First-principles data

Within HSEsol, orthorhombic Sr3GaP3 (space group Cmce, no. 64) is found to have a theoretical largest spacing between adjacent energy levels near the Fermi level of 1.276 eV and a theoretical highest occupied to lowest unoccupied eigenvalue gap of 1.276 eV. Be3ZnS2Se2 (space group R3m) was studied in HSE06, where its theoretical E_g^dir equals 3.866 eV. Within PBEsol, the (11-20) surface of CdSnPAs (space group R3m) (8.5 Å film) is found to have a theoretical E_gap of 0.38 eV. Within EAM (force field), the (11-20) face of trigonal CoPtNi (space group P3m1, no. 156) (5.2 Å film) is found to have a surface formation energy of 2.47 J m-2. The point defect Mn_Co in tetragonal CoCr2O4 (space group I4_1/amd, no. 141) (1 in 4) was studied in r²SCAN, where its unit-cell edge length a equals 5.904 Å, its c equals 8.354 Å, its avg. dopant–NN distance (4 neighbors) equals 2.009 Å and its lattice volume change on a per-atom basis equals 0.968 %. rhombohedral LiBiHfTiO6 (space group R3, no. 146) was studied in PBE (remark: doubtful: it includes the strain energy of another functional's geometry), where its formation energy referenced to the R3 phases of LiBiTi2O6 and LiBiHf2O6 equals 9.448 meV atom⁻¹. Within HSEsol, the (11-20) surface of GeSi5 (space group P3m1) (7.8 Å film, hydrogen-capped) is found to have a theoretical E_g^dir of 1.795 eV. Within PBE+D3(BJ)-ATM, the (10-10) face of trigonal PtTe2 (space group P-3m1, no. 164) (7.0 Å film) is found to have a surface formation energy of 0.68 J m-2. monoclinic BeGeAsP (space group Pm, no. 6) was studied in PBE, where its unit-cell edge length a equals 6.541 Å, its b equals 3.781 Å, its c equals 6.558 Å, its ρ equals 4.077 g/cm^3, its mean nearest-neighbour (NN) spacing equals 2.265 Å and its mean Ge–neighbor distance (4 nearest neighbors) equals 2.420 Å. A sheet of MoSeTe (space group P-3m1) (3 layers) was studied in PBE+SOC (remark: doubtful), where its E_vac − E_CBM equals 3.67 eV. Within PBE, TaNb3 (space group Fm-3m) (remark: doubtful: it includes the strain energy of another functional's geometry) is found to have an alloy formation energy referenced to the Im-3m phases of niobium and tantalum of 0.964 meV atom⁻¹. Within PBEsol, monoclinic Cd6Se3Te2S (space group Cm, no. 8) is found to have a mean Te–neighbor distance (4 nearest neighbors) of 2.784 Å and a mean S–neighbor distance (4 nearest neighbors) of 2.536 Å. A sheet of W2SSe3 (space group C2/m) (2 layers) was studied in HSE06@PBE, where its theoretical E_gap equals 1.79 eV. The point defect Sc_Zr (4-fold site) in tetragonal Zr3GeO8 (space group I-42m, no. 121) (1 in 6) was studied in PBEsol, where its net spin magnetic moment per cell equals 0.952 Bohr magnetons and its largest on-site spin moment equals 0.092 Bohr magnetons. Within PBE+D3(BJ), monoclinic TiSnS2Se2 (space group C2/m, no. 12) is found to have a mean spacing of neighbouring layers of 5.745 Å. A neutral Lu vacancy in fluorite-type LuH2 (space group Fm-3m) (24-atom cell) was studied in PBE, where its N(E) within ~0.4 eV of E_F equals 0.182 states/eV per atom. A two-dimensional (2D) nanosheet of WMo2ReS8 was studied in PBE, where its unit-cell edge length a equals 3.236 Å, its b equals 11.06 Å and its vertical distance between the top and bottom atoms equals 3.116 Å. rhombohedral Ti2PtNiGe2 (space group R3m, no. 160) was studied in PBEsol, where its compression modulus equals 163 GPa. A two-dimensional (2D) nanosheet of tetragonal ordered Zn0.25Cd0.75Se (space group I-42m, no. 121) (2 layers) was studied in rVV10, where its E_vac − E_CBM equals 4.68 eV. monoclinic ZrTaNbMo3C6 (space group Pm, no. 6) was studied in PBEsol, where its mean Ta–neighbor distance (6 nearest neighbors) equals 2.185 Å and its mean Nb–neighbor distance (6 nearest neighbors) equals 2.196 Å. Within PBEsol, the point defect Si_Co^{0} in CaF2-type CoSi2 (24-atom cell) is found to have a N(E) within ~0.4 eV of E_F of 0.247 states/eV per atom. The point defect As_C (site 3 of 6) in trigonal TaSiC2 (space group P3m1, no. 156) (1 in 18) was studied in PBEsol, where its N(E) within ~0.4 eV of E_F equals 0.331 states/eV per atom. Within LDA, Zr substituting for Ta (site 1 of 3) in TiTa3C3 (space group R3m) (1 in 12) is found to have a unit-cell edge length a of 3.088 Å, a c of 29.81 Å, an avg. dopant–NN distance (6 neighbors) of 2.269 Å and a lattice volume change on a per-atom basis of 1.090 %. Within PBEsol, Hf substituting for Ti in Ti2CO (space group R-3m) (7.14% Hf) is found to have a unit-cell edge length a of 3.024 Å, a c of 15.10 Å, an avg. dopant–NN distance (6 neighbors) of 2.192 Å and a lattice volume change on a per-atom basis of 1.782 %.